First-principles data

At the LDA level, LiMo$_{3}$O$_{4}$ [Cmmm] (P = 20 GPa) shows a density of states within about 0.2 eV of the Fermi level of 0.431 states/eV per atom.
At the LAK level, ordered NbS0.5Se0.5Te [P3m1, no. 156] shows a density of states within about 0.2 eV of the Fermi level of 1.080 states/eV per atom.
At the GGA-PBEsol level, CaSrFeBiO6 [F-43m] (remark: not the ground state) shows a density of states within about 0.2 eV of the Fermi level of 0.297 states/eV per atom, a spin polarisation near the Fermi level of -82.50 % and a largest spin moment on one atom of 2.425 μB.
At the GGA-PBEsol level, NiAl$_{2}$ [I4/mmm] (+1% biaxial (001) strain at constant perpendicular cell length) shows a density of states within about 0.2 eV of the Fermi level of 0.264 states/eV per atom, a mean Fermi velocity of 8.055 10⁵ m/s, an energy relative to the unstrained cell of 2.040 meV/atom and a mean in-plane stress, positive in tension of 2.594 GPa.
According to LDA, ZrHf$_{3}$Si$_{4}$ [Pm] (using the ZrTi$_{3}$Si$_{4}$ cell parameters) has a density of states within about 0.2 eV of the Fermi level of 0.227 states/eV per atom.
At the BLYP level, Ta$_{6}$CN$_{2}$ [P312] (biaxially strained by +0.8% in the (10$\bar{1}$0) plane) shows a density of states within about 0.2 eV of the Fermi level of 0.321 states/eV per atom, an energy relative to the unstrained cell of 2.723 meV/atom and a mean in-plane stress, positive in tension of 3.634 GPa.
According to GGA-PBE, Li$_{2}$CrTe$_{2}$ [P$\bar{4}$m2] has a density of states within about 0.2 eV of the Fermi level of 0.410 states/eV per atom, a spin polarisation near the Fermi level of 100 % and a largest spin moment on one atom of 3.402 μB.
At the PBE+D3(BJ) level, PtTe [R-3m] (+2% uniaxial strain along [1-100]) shows a density of states within about 0.2 eV of the Fermi level of 0.481 states/eV per atom, a mean Fermi velocity of 8.182 10⁵ m/s, an energy relative to the unstrained cell of 2.234 meV/atom and a uniaxial stress, positive in tension of 1.661 GPa.
At the GGA-PBE level, PbZn$_{2}$PBi [P4mm] (remark: doubtful) shows a density of states within about 0.2 eV of the Fermi level of 0.407 states/eV per atom.
According to GGA-PBE, Ga$_{5}$PSb$_{4}$ [P4/mmm] (P = 6 GPa) (remark: doubtful) has a density of states within about 0.2 eV of the Fermi level of 0.428 states/eV per atom.
According to LAK, TiWN$_{2}$ [P$\bar{6}$m2] (P = 7.5 GPa) has a density of states within about 0.2 eV of the Fermi level of 0.301 states/eV per atom and a mean Fermi velocity of 2.171 10⁵ m/s.
At the r²SCAN level, TaNb3C4 [Pmmm] (+3% uniaxial strain along [001]) shows a density of states within about 0.2 eV of the Fermi level of 0.336 states/eV per atom, an energy relative to the unstrained cell of 13.63 meV/atom and a uniaxial stress, positive in tension of 13.00 GPa.
At the LDA level, YPdCd [F$\bar{4}$3m] (remark: doubtful) shows a density of states within about 0.2 eV of the Fermi level of 0.560 states/eV per atom.
According to GGA-PBEsol, Ni$_{5}$Al$_{3}$ [Cmmm] (-3% biaxial (001) strain at constant perpendicular cell length) (remark: doubtful: the k-mesh, or the interpolation on it, may be too coarse) has a density of states within about 0.2 eV of the Fermi level of 0.460 states/eV per atom.
According to rSCAN, SiC [P3m1] has a density of states within about 0.2 eV of the Fermi level of 0.253 states/eV per atom.
At the GGA-PBEsol level, CoB [Pnma] (uniaxial strain ε = -3.6% along [100]) (remark: doubtful) shows a density of states within about 0.2 eV of the Fermi level of 0.118 states/eV per atom.
According to vdW-DF-cx, PbHgO$_{2}$ [Pmma] (using the PbCdO$_{2}$ cell parameters) (remark: doubtful: it relaxed to a cell whose proportions differ from the given one's by over 8%) has a density of states within about 0.2 eV of the Fermi level of 0.178 states/eV per atom.
According to GGA-PBE, Ru$_{3}$Co$_{2}$Cu [Pm] has a density of states within about 0.2 eV of the Fermi level of 1.302 states/eV per atom, a spin polarisation near the Fermi level of -18.60 % and a largest spin moment on one atom of 1.396 μB.
At the WC level, NiAg [R$\bar{3}$m] (remark: doubtful) shows a density of states within about 0.2 eV of the Fermi level of 1.023 states/eV per atom.
At the LDA level, Cd$_{3}$BiNAs$_{2}$ [P$\bar{6}$m2] (P = 4.5 GPa) shows a density of states within about 0.2 eV of the Fermi level of 0.237 states/eV per atom.
According to PW91, MgRuSb2 [R3m] has a density of states within about 0.2 eV of the Fermi level of 0.753 states/eV per atom and a mean Fermi velocity of 3.973 10⁵ m/s.
According to LAK, HfMoN$_{2}$ [P$\bar{6}$m2] (P = 12 GPa) has a density of states within about 0.2 eV of the Fermi level of 0.225 states/eV per atom and a mean Fermi velocity of 2.186 10⁵ m/s.
According to GGA-PBE, LaCu2 [P6/mmm] (at 3 GPa) has a density of states within about 0.2 eV of the Fermi level of 0.635 states/eV per atom and a mean Fermi velocity of 5.193 10⁵ m/s.
At the MS2 level, Au$_{2}$In [P6$_{3}$/mmc] shows a density of states within about 0.2 eV of the Fermi level of 0.238 states/eV per atom.